Formula; Symmetry; System; Functional; Remark; Result
ordered Zr0.5Ti0.5Si; Pmc21, no. 26; (001) biaxial strain, ε = -2.4%; DFT (LDA); -; average DOS within approximately ±0.2 eV of the Fermi level 0.302 states/eV per atom
Ta3WC4; R-3m, no. 166; under 10 GPa pressure; PBE+rVV10L; -; average DOS within approximately ±0.2 eV of the Fermi level 0.327 states/eV per atom
MoGeSi; I4mm, no. 107; +1.5% axial strain along [001] at fixed cross-section; DFT-r2SCAN; -; average DOS within approximately ±0.2 eV of the Fermi level 0.103 states/eV per atom
PdNiGeSi; Pmn21; -0.8% biaxial strain in the (001) plane; DFT-PBEsol; -; "average DOS within approximately ±0.2 eV of the Fermi level 0.265 states/eV per atom; ΔE vs. the undeformed cell 1.493 meV/atom; average in-plane stress (σ_xx + σ_yy)/2 (tensile > 0) -1.965 GPa"
NbWMoS6; Cm, no. 8; (010) biaxial strain, ε = -3%; PBE+D3(BJ); -; "average DOS within approximately ±0.2 eV of the Fermi level 0.332 states/eV per atom; ΔE vs. the undeformed cell 16.52 meV/atom; average in-plane stress (σ_xx + σ_yy)/2 (tensile > 0) -5.181 GPa"
Hf2ZrTi2N5; Imm2; -; DFT-r2SCAN; -; average DOS within approximately ±0.2 eV of the Fermi level 0.381 states/eV per atom
Nb2CSn MAX phase; P63/mmc; -; DFT-PBE; -; average DOS within approximately ±0.2 eV of the Fermi level 0.437 states/eV per atom
Mn3Zn2Al; P4/mmm; -; DFT-PBE; -; "average DOS within approximately ±0.2 eV of the Fermi level 0.723 states/eV per atom; spin polarization P close to the Fermi level -48.19 %; largest atomic spin magnetic moment 3.022 μB"
SnPb2SiGe4; Amm2, no. 38; (010) biaxial strain, ε = +0.75%; DFT-r2SCAN; doubtful: the average over energy may be far from the value at the Fermi level itself, and can even change the other way; average DOS within approximately ±0.2 eV of the Fermi level 0.075 states/eV per atom
In; Pm-3m, no. 221; -; DFT-PBE; -; "average DOS within approximately ±0.2 eV of the Fermi level 0.579 states/eV per atom; mean magnitude of the group velocity on the Fermi surface 12.85 10⁵ m/s; single-crystal elastic constant C11 69.27 GPa; single-crystal elastic constant C12 10.67 GPa; single-crystal elastic constant C44 -6.24 GPa"
Zr3MoN4; Cmmm; at 6 GPa; DFT-r2SCAN; -; average DOS within approximately ±0.2 eV of the Fermi level 0.263 states/eV per atom
NbSSe; -; two-dimensional structure, strained +1.5% along both in-plane axes; GFN1-xTB (tight binding); -; "average DOS within approximately ±0.2 eV of the Fermi level 1.562 states/eV per atom; ΔE vs. the undeformed cell 3.399 meV/atom; avg. in-plane σ_2D (tension > 0) 1.023 N/m"